DFT results

Q: What does r2SCAN give for wurtzite-type AlN with scandium substituted on 16.7% of the cation sites ((0001)-oriented film at -1% biaxial strain, single Al40Sc8N48 special quasirandom structure) (remark: not checked against measurements)?
A: The longitudinal acoustic velocity along c (open circuit) is 10.11 km s⁻¹.

Task: estimate the r2SCAN result for wurtzite-type Ga0.75Sc0.25N with gadolinium substituted on 12.5% of the cation sites (fully relaxed, single Ga30Sc12Gd6N48 SQS) (remark: not checked against measurements).
Answer: longitudinal acoustic velocity along c (open circuit) 6.42 km s⁻¹

Task: estimate the r2SCAN result for wurtzite GaN with B on 4.17% of the cation sites ((0001) film at -1% biaxial strain, one quasi-random Ga46B2N48 cell) (remark: not checked against measurements).
Answer: longitudinal acoustic velocity along c (open circuit) 8.37 km s⁻¹

Q: What does r2SCAN+rVV10 give for wurtzite-type Ga0.75Sc0.25N with boron substituted on 4.17% of the cation sites (fully relaxed, single Ga34Sc12B2N48 SQS) (remark: not checked against measurements)?
A: The longitudinal acoustic velocity along c (open circuit) is 7.35 km s⁻¹.